{"compound": "triclinic Ba2SiGeTe6", "space_group": "P-1, #2", "system": "ordering with P-1 symmetry, 100% of pairs unlike", "method": "hybrid DFT (HSE06)", "calculated energy band gap [eV]": 1.45}
{"compound": "monoclinic CsKAu2Cl8 (cesium potassium gold chloride)", "space_group": "C2, #5", "system": "shear strain of +4.5% between the [010] and [001] directions", "method": "WC", "remark": "doubtful", "hole effective mass (harmonic mean over directions) [m₀]": 6.628}
{"compound": "Ba2AuN", "space_group": "R3m", "method": "hybrid DFT (HSE06)", "calculated smallest direct gap [eV]": 1.405}
{"compound": "CI2Se4", "space_group": "Pna21", "system": "at 2 GPa", "method": "HISS", "calculated smallest direct gap [eV]": 2.597, "hole effective mass (harmonic mean over directions) [m₀]": 1.432}